Simulation summary

When Al4NiCuTa4 (Amm2, No. 38) is calculated with PET-OMat-S (machine-learned potential), the isotropic shear modulus μ (Hill approximation) is 68.08 GPa, the Hill-averaged Young's modulus is 178.8 GPa, the Poisson's ratio νH in the Hill approximation is 0.313, the polycrystalline longitudinal elastic wave velocity vl is 4.942 km s⁻¹, the transverse acoustic velocity vT in polycrystalline form is 2.579 km s⁻¹ and the elastic Debye temperature θD is 344.7 K.
When PdSrTe (F-43m, No. 216) is calculated with PET-OMat-S (machine-learned potential), the volume per atom is 27.8 Å3/atom.
When Mg2Hg4Se5Te (P3m1) (on the lattice of Mg2Cd4Se5Te) is calculated with r²SCAN, the lowest zone-center optical phonon frequency (negative if imaginary) is 15.30 1/cm.
When Sn3NO4F3 (R3, No. 146) is calculated with LDA, the me* is 1.68 m_e.
We ran MACE-MPA-0 (machine-learned potential) on Al4CuTi (P4/mmm, No. 123) and found that its lowest zone-center optical phonon frequency (negative if imaginary) is 154.9 1/cm.
When Ag2CuAu3 (C2/m, No. 12) (+1.5% uniaxial strain along [010]) is calculated with WC, the electronic density of states near the Fermi level (within about 0.2 eV) is 0.274 states/eV per atom.
When Sc3SeS2 (Immm, No. 71) is calculated with LDA, the lowest zone-center optical phonon frequency (negative if imaginary) is 92.17 1/cm.
We ran PBEsol+DMFT on ordered W0.75Mo0.25C (P-6m2, No. 187) and found that its max. long-lived d moment (PM state) is 0.000 μ_B, its instantaneous d-shell moment (maximum over sites) is 1.702 μ_B and its mass enhancement m*/m is 1.017.
We ran r²SCAN on PtSrGe3 (I4mm, No. 107) (+3.6% uniaxial strain along [001]) and found that its electronic density of states near the Fermi level (within about 0.2 eV) is 0.305 states/eV per atom, its strain energy per atom is 6.839 meV atom⁻¹ and its uniaxial stress (tension positive) is 3.171 GPa.
When In2Au2Sb (P-3m1, No. 164) is calculated with LDA (remark: doubtful), the electronic density of states near the Fermi level (within about 0.2 eV) is 0.368 states/eV per atom.
When CsSbCl6 (R-3, No. 148) (-2.4% biaxial strain in the (0001) plane) is calculated with LDA, the volume per atom is 25.6 Å3/atom.
We ran r²SCAN on ordered Ge0.2Si0.8C (P3m1, No. 156) and found that its me* is 0.36 m_e.
When Sn3Ga3AuCu2Zr3 (P-1, No. 2) is calculated with r²SCAN, the polycrystalline longitudinal elastic wave velocity vl is 4.464 km s⁻¹, the transverse acoustic velocity vT in polycrystalline form is 2.324 km s⁻¹ and the elastic Debye temperature θD is 293.6 K.
We ran PBEsol on AlCoIrTi (F-43m, No. 216) and found that its lowest zone-center optical phonon frequency (negative if imaginary) is 187.1 1/cm.
When LiSrSb (P-6m2) is calculated with PBEsol+D3(BJ), the calculated band gap Eg is 0.28 eV.
When Rh3K3TeSe5 (Cm, No. 8) is calculated with PBEsol (remark: doubtful), the directionally averaged hole effective mass (harmonic mean) is 1.177 m_e.
When η-Sn4Au (Ccce, No. 68) (+0.8% uniaxial strain along [100]) is calculated with r²SCAN+SOC, the electronic density of states near the Fermi level (within about 0.2 eV) is 0.414 states/eV per atom, the strain energy per atom is 0.382 meV atom⁻¹ and the uniaxial stress (tension positive) is 0.437 GPa.
We ran OFR2 on Al3MoZr4 (I4/mmm, No. 139) and found that its E_form is -0.36 eV/atom.
When D019 Al3Y (P6_3/mmc, No. 194) is calculated with PBEsol, the volume per atom is 19.2 Å3/atom.
We ran LDA on SnV2 (I4/mmm, No. 139) (at 3 GPa) (remark: without LO-TO splitting) and found that its top zone-centre optical mode is 299 1/cm.
When Hg7Se2Te5 (R3m, No. 160) is calculated with HSE06, the volume per atom is 33.6 Å3/atom.
We ran HSEsol+SOC on LaHfNi2Ge2 (P-3m1) and found that its volume per atom is 17.7 Å3/atom.
When SnBePbTe3 (Imm2, No. 44) is calculated with PBEsol, the calculated band gap Eg is 0.00 eV.
When MgHg3Se2Te2 (Cmm2) is calculated with HSE06 (remark: doubtful: it includes the strain energy of another functional's geometry), the E_form is -0.51 eV/atom.